## reactant complex of the gas-phase oxidative addition Rh(acac) + H2O → RhH(acac)(OH), triplet; acac: acetylacetonate
ωB97X-D3(BJ) results
Hirshfeld charge of the first reactant fragment: -0.12 e
total spin population on the atoms of the first reactant: 1.98

## reactant complex of the gas-phase oxidative addition MoCp(CO)(NO) + CH3OH → MoH(CH3O)Cp(CO)(NO), singlet
ωB97X-D3(BJ) results
Hirshfeld charge of the first reactant fragment: -0.21 e

## the reactant complex of the gas-phase oxidative addition Ru(C6H6) + H2O → RuH(C6H6)(OH), triplet
ωB97X-D3(BJ) results
Hirshfeld charge of the first reactant fragment: -0.16 e
total spin population on the atoms of the first reactant: 1.95

## the reactant complex of the gas-phase protolysis Ni(acac)2 + N2H4 → Ni(NH2NH)(acac) + Hacac, triplet; Hacac: acetylacetone (enol), acac: acetylacetonate
ωB97X-D3(BJ) results
Hirshfeld charge of the first reactant fragment: -0.18 e
total spin population on the atoms of the first reactant: 1.95

## reactant complex of the gas-phase reaction Ru(cymene) + Si(NH2)4 → RuH(NHSi(NH2)3)(cymene), triplet; second reactant: a molecular model of an amino group; surface modeled: silicon nitride; cymene: p-cymene
ωB97X-D3(BJ) results
Hirshfeld charge of the first reactant fragment: -0.10 e
total spin population on the atoms of the first reactant: 1.91

## the product complex of the gas-phase protolysis RhCl3 + HI → RhCl2I + HCl, singlet
ωB97X-D3(BJ) results
Hirshfeld charge of the first reactant fragment: -0.06 e

## product complex for the gas-phase ligand-exchange reaction RhCl₃ + AlH(CH₃)₂ → RhHCl₂ + Al(CH₃)₂Cl, singlet
ωB97X-D3(BJ) results
Hirshfeld charge of the first reactant fragment: -0.27 e

## reactant complex of the gas-phase reaction HfCpCl3 + cyclo[NHSiH2NHSiH2] → Hf(cyclo[NSiH2NHSiH2])Cl3 + CpH, singlet; second reactant: a molecular model of a silazane ring of two Si; surface modeled: silicon nitride
ωB97X-D3(BJ) results
Hirshfeld charge of the first reactant fragment: -0.15 e

## reactant complex of the gas-phase ligand exchange Ni(tmeda)Cl2 + Si2H6 → NiH(tmeda)Cl + SiH3SiH2Cl, triplet; tmeda: tetramethylethylenediamine
ωB97X-V results
Hirshfeld charge of the first reactant fragment: 0.07 e
total spin population on the atoms of the first reactant: 1.95

## gas-phase complex formed between MoOF₄ and cyclic NHSiH₂NHSiH₂ before they react to yield MoO(NHSiH₂NHSiH₂F)F₃, singlet; second reactant: a molecular model of a silazane ring of two Si; surface modeled: silicon nitride
ωB97X-D3(BJ) results
Hirshfeld charge of the first reactant fragment: -0.13 e

## reactant complex of the gas-phase oxidative addition Rh(acac) + N2H4 → Rh(acac)(NH2)2, triplet; acac: acetylacetonate
ωB97X-D3(BJ) results
Hirshfeld charge of the first reactant fragment: -0.15 e
total spin population on the atoms of the first reactant: 1.97